DFT results

Q: What does r2SCAN+rVV10 give for BaS₄SiZn (Fdd2)?
A: The conduction-band effective mass is 0.81 mₑ.

Q: What does r2SCAN give for RbTbP4O12 (P21/c)?
A: The conduction-band effective mass is 0.54 mₑ.

Task: estimate the r2SCAN+rVV10 result for WMoTe2Se2 (P3m1).
Answer: conduction-band effective mass 0.63 mₑ

Q: What does r2SCAN+rVV10 give for AgCl₅CsY (C2/c)?
A: The conduction-band effective mass is 0.68 mₑ.